According to r2SCAN meta-GGA, TiIrBe₂ (space group Fm3̄m, #225) has a shear modulus of 72 GPa and an E of 192 GPa.
According to r2SCAN meta-GGA, the (1 3 0) surface plane of CaTi2O4-type MgAl₂O₄ has an E_surf of 1.30 J m-2. As measured, MgAl2O4 (spinel, Fd-3m) has a mean surface energy of 1.8 J/m² (surface enthalpy, average over faces, derived indirectly, oxide melt solution calorimetry).
According to a search for surface states (r2SCAN), ilmenite-type MgGeO3 (space group R-3) (face: (1 0 4)) has a calculated energy range of the band gap covered by surface states of 1.31 eV, a calculated in-gap extent of occupied surface states above the bulk VBM of 1.02 eV and a calculated band gap narrowing due to unoccupied surface states of 0.29 eV.
According to r2SCAN+rVV10, without spin-orbit coupling, over all directions, Tl₃TaSe₂S₂ (space group Fmm2, #42) has a me* of 0.89 m_e.
According to r2SCAN+rVV10, Ca₂ZnN₂ (space group I4/mmm, #139) has a compression modulus of 91 GPa.
At the r2SCAN+rVV10 level, TlSn₂Br₅ (space group I4/mcm, #140) shows a mean atomic volume of 30.6 Å3/atom.
At the HSE06 hybrid DFT level, Ba₂Hf₃O₈ (space group C2/m, #12) shows a calculated E_gap of 5.70 eV.
According to r2SCAN+rVV10, the (01-18) surface of paraelectric LiNbO3 (space group R-3c) (remark: perhaps lowered by a distortion) has an E_surf of 1.13 J m-2.
According to r2SCAN meta-GGA, ordered Mg₀.₆₂₅Hg₀.₃₇₅ (space group P6₃/mcm, #193) has an E_f of -0.23 eV per atom. When it is measured, the formation enthalpy is -217 kJ/mol for Mg5Hg3 (298 K, Knudsen effusion mass spectrometry).
According to r2SCAN meta-GGA, the (0 0 1) surface plane of Zr₆RuO (space group P1̄, #2) has an E_surf of 1.78 J m-2.
According to r2SCAN+rVV10, the (2 1 0) surface plane of orthorhombic Y₂TiO₅ has an electron affinity (semilocal DFT) of 2.72 eV and an ionization energy (IE) calculated with a semilocal XC functional of 6.59 eV.
According to r2SCAN meta-GGA, the (0 1 0) surface plane of VWO₄ (space group Pbcn, #60) has an E_surf of 1.27 J m-2.
According to r2SCAN+rVV10, Pd5Te2 (space group C2/m) has a D_calc of 10.85 g cm⁻³, an energy relative to competing phases of 25 meV per atom, an energy of cohesion of 4.18 eV per atom and a density of states at the Fermi level of 0.51 per eV per atom.
At the r2SCAN meta-GGA level, ScW₂₄Mo₇ (space group Fm3̄m, #225) shows a compression modulus of 297 GPa.
At the r2SCAN+rVV10 level, K₂HfO₃ (space group P6₃/mcm, #193) shows a D_calc of 5.66 g cm⁻³, an energy relative to competing phases of -43 meV per atom and an energy of cohesion of 5.62 eV per atom.
According to r2SCAN meta-GGA, KCu₂NbS₄ (space group Ama2, #40) has an E_f of -1.00 eV per atom.
According to band alignment in G0W0 (on r2SCAN's bands), the (1 0 0) surface plane of Li₂Tl₂GeTe₄ (space group Fmm2, #42) has a G₀W₀ ionisation potential (IP) of 5.45 eV and an electron affinity χ of the lowest-energy surface from G_0W_0 of 4.14 eV.
At the r2SCAN+rVV10 level, In₂AlP₃ (space group I4̄m2, #119) shows an E_f of -0.46 eV per atom.
At the r2SCAN, from the Fermi surface level, Mn₆Co₅Ge (space group Cmmm, #65) shows a ⟨ωp⟩ of 3.12 eV.
At the r2SCAN+rVV10 level, La₂ZnSb₄ (space group P4̄m2, #115) shows a D_calc of 6.93 g cm⁻³, an energy relative to competing phases of -44 meV per atom, an energy of cohesion of 3.99 eV per atom and a density of states at the Fermi level of 0.37 per eV per atom.
At the r2SCAN meta-GGA level, the (0 1 3) surface plane of Ba₂GaN (space group Pnma, #62) shows an E_ads(H) with this run's functional of -0.73 eV.
According to r2SCAN meta-GGA, Clᵢ in Hf₄CN₃ (space group R3̄m, #166) (remark: with one N atom pushed out of its site) has an effective volume of one added chlorine atom of 24.0 Å^3.
At the an optimally tuned hybrid with spin-orbit coupling level, B16As8P7N (space group I-4) shows a calculated E_gap of 1.88 eV.
At the r2SCAN+rVV10 level, spinel Sn₃N₄ shows a shear modulus of 108 GPa and an E of 272 GPa. When it is measured, the shear modulus is 64 GPa (γ, spinel, nanoindentation).
According to r2SCAN meta-GGA, CaCuSb (space group P6₃/mmc, #194) has a total magnetic moment per atom of 0.00 Bohr magnetons per atom.
According to HSE06 hybrid DFT, AgCdAlTe₃ (space group Cm, #8) has a calculated Eg (direct) of 1.34 eV.
At the r2SCAN meta-GGA level, Hf₄ZnN₂ (space group Cmcm, #63) shows an E_f of -1.24 eV per atom.
At the r2SCAN+rVV10, against HSE06's band edges level, Oᵢ in InSiTe₃ (space group P3̄1m, #162) shows a donor level below the CBM of 0.79 eV, an acceptor level above the VBM of 0.73 eV and an ionization energy of the deepest defect level, measured from the nearer band edge of 0.23 eV.
According to r2SCAN meta-GGA, the (0001) surface plane of Hf₃Al₄C₆ (space group R3̄m, #166) has an E_surf of 1.19 J m-2.
At the r2SCAN meta-GGA level, the (01-18) surface of HgPb4 (space group R-3m) shows an E_surf of 0.31 J m-2.
According to r2SCAN meta-GGA, the (100) surface of PbMg3Ga8Sn4N16 (space group I-4m2) has an E_surf of 1.20 J m-2.
According to r2SCAN meta-GGA, Ni₆Pt₅ (space group P1, #1) has an E_f of -0.09 eV per atom.